Simulation summary

GaCuGe3 (space group P3121, #152) by r²SCAN (remark: doubtful) → energy of mixing from CuGe4 and CuGa4 in the P3121 structure -7.788 meV/atom